Tm3GaC (Pm-3m, no. 221) was studied in DFT (r2SCAN), where its heat of formation equals -0.67 eV atom⁻¹.
RhTiSbO6 (P312) was studied in hybrid DFT (HSE06), where its calculated electronic band gap equals 2.73 eV.
CaSeO4 (I41/a) was studied in a model fitted to full electron-phonon transport (PBEsol, on bands fitted to HSE06's), where its maximum n-type power factor (direction-averaged, from a model fitted to full matrix elements) equals 1.8 μW/(cm K²).
CdAlSbS (R3m, no. 160) was studied in r2SCAN+rVV10, where its lattice contribution to the thermal conductivity along a at 300 K (Boltzmann transport, r2SCAN functional) equals 10.48 W m⁻¹ K⁻¹, its κ_L along b at 300 K (r2SCAN, phonon BTE) equals 10.48 W m⁻¹ K⁻¹, its lattice thermal conductivity along [001] at 300 K obtained by solving the BTE with r2SCAN force constants equals 8.73 W m⁻¹ K⁻¹, its thermal-conductivity-weighted median phonon mean free path at 300 K from r2SCAN BTE calculations equals 99.2 nm, its average LTC at 300 K excluding isotope scattering, from r2SCAN Boltzmann transport calculations equals 10.12 W m⁻¹ K⁻¹ and its proportion of heat-carrying phonon scattering due to four-phonon interactions in an r2SCAN BTE calculation at 300 K equals 18.1 %.
Within DFT (r2SCAN), Y10Sn3Te3 (P-62m, no. 189) is found to have a mass density of 6.05 g/cm3, an energy relative to competing phases of 36 meV per atom, a cohesion energy of 4.60 eV atom⁻¹ and an electronic DOS g(E_F) of 0.54 per eV per atom.
Within band alignment in G0W0 (on r2SCAN's bands), the LaCO(11-1) surface (C2/m, no. 12) is found to have an ionization energy (G0W0) of 6.69 eV and an electron affinity χ at the G_0W_0 level of 1.57 eV.
Within hybrid DFT (HSE06), Ba3MoN3 (P63/m, no. 176) is found to have a net spin moment of 0.00 μB per atom.
Mn2TiO6 (P-31m, no. 162) was studied in DFT (r2SCAN), where its net spin moment equals 0.00 μB per atom.
Within DFT (r2SCAN), the SrIr4B4(110) surface (P42/n, no. 86) is found to have an E_vac − E_F of 2.59 eV.
InAl7N8 (Cm) was studied in r2SCAN with the gap of HSE06, with independent particles, where its maximum principal index of refraction at λ = 450 nm equals 2.16.
the CaGaP(210) surface (Pnma, no. 62) was studied in DFT (r2SCAN), where its γ_surf equals 0.76 J m⁻².
Within r2SCAN, with independent particles, Sr2CuCoN2 (Pmmm, no. 47) is found to have an extinction coefficient k of the film at 193 nm of 0.98, a thin-film refractive index (n) at λ = 193 nm of 1.50 and a thickness giving an optical density (OD) of 3 at a wavelength of 193 nm of 110 nm.